PtNi2Cu3 (P-6m2), (11-20)-oriented surface, thickness t = 6.4 Å; DFT (PBEsol); surface energy σ: 2.14 J/m2
Nb6C3N (R3), neutral C_N, supercell of 40 atoms; DFT (r2SCAN); average outward displacement of the defect's nearest neighbors: 0.006 Å; largest displacement magnitude among host-lattice atoms: 0.024 Å